* cyclo[CH(O)CHCHCHCH]* → C5H5* + O* on the Rh(111) surface: rev-vdW-DF2 d_TS(O-C), breaking bond 1.89 Å, absolute value of the transition-state imaginary frequency, frozen slab 423 1/cm, transition-state net Bader charge of the adsorbate -0.68 e, ΔZPE‡ (forward) -0.04 eV